Computed values

ThSb, (110) surface slab, approximately 11 Å thick, with Gd on the outermost Th sites by DFT-PBEsol => net magnetization 1.8 Bohr magnetons per atom
Mo₂C in P3̄1m, Co at the Mo position (CoMo), substitution level 1/18 by DFT (LDA) (remark: doubtful: it includes the strain energy of another functional's geometry) => energy of substitution 0.9 eV
RuCo₂Ni in R3m, (112̄0) face, 3.8-Å-thick slab by PET-OMat-S (machine-learned potential) => surface energy γ 2.5 J/m²
Mg₂₃MnB₈N₂₄ in I4mm by DFT-HSE06 => unit cell dimension a 8.722 angstrom, unit-cell parameter c 15.69 angstrom